First-principles data

dissociation of adsorbed COOH into adsorbed CO and OH on the Si-terminated Mo$_3$Si(110) surface | rev-vdW-DF2 (remark: not checked against measurements) | reaction energy with each species adsorbed separately: -1.10 eV